Simulation summary

## Pd₃Cu₃Au₂ [Cmmm], biaxially strained by +2% in the (001) plane
r2SCAN results
calculated band gap: 0.00 eV

## Sr6FeCoC8 [P-1]
BEEF-vdW results
net magnetic moment: 0.05 μB/atom

## AgZn₂InSe₄ [Pm]
r2SCAN results
shear modulus (Hill average): 18.23 GPa
Young's modulus (Hill average): 49.31 GPa
Poisson's ratio (Hill average): 0.352
longitudinal speed of sound in a polycrystal: 3.813 km/s
transverse speed of sound in a polycrystal: 1.821 km/s
elastic Debye temperature: 207.8 K

## FeCu2 [P21/m], +4.5% shear strain between [100] and [010]
EAM (force field) results
remark: not the ground state
energy relative to the unstrained cell: 4.881 meV/atom
shear stress: 2.935 GPa

## Y₃ScGeBiS₂ [Pm]
PET-OMat-S (machine-learned potential) results
bulk modulus: 67 GPa

## Ge2RhSe2Te2 [C2/m]
r2SCAN+rVV10 results
calculated band gap: 0.00 eV

## CaMgSb [I4/mmm]
PBEsol results
formation energy: -0.76 eV/atom

## EuNi₂Ga [P6₃/mmc]
PBEsol+SOC results
density of states within about 0.2 eV of the Fermi level: 1.783 states/eV per atom
largest spin moment on one atom: 6.432 μB
largest orbital moment on one atom, in size: 0.483 μB

## BaCaMg₄Sb₄ [Cmme]
PBEsol results
volume: 28.6 Å³/atom

## Li3AgCl4 [R3m]
HSE06 results
calculated band gap: 4.20 eV

## Sc₈In₂AlGa [Imm2], biaxially strained by +3% in the (100) plane
r2SCAN results
volume: 22.8 Å³/atom

## Zr3Co2Cu3 [P-62m], -0.75% uniaxial strain along [0001]
PBEsol results
density of states within about 0.2 eV of the Fermi level: 0.930 states/eV per atom
energy relative to the unstrained cell: 0.088 meV/atom
uniaxial stress, positive in tension: -0.444 GPa